rev-vdW-DF2 run on GeSb2S4, freestanding sheet (remark: doubtful) finished: electron affinity = 5.15 eV
PET-OMat-S (machine-learned potential) run on In2GaBSb4 [Pm] finished: shear modulus (VRH average) = 25.42 GPa, Young's modulus (Voigt–Reuss–Hill average) = 64.45 GPa
GW (G0W0 from PBE) run on cubic RbPbBr3 [Pm-3m] finished: calculated direct band gap = 2.562 eV
r²SCAN run on SnHfO4 [P-421m] finished: elastic stiffness c44 = 104.5 GPa, VRH Poisson's ratio = 0.297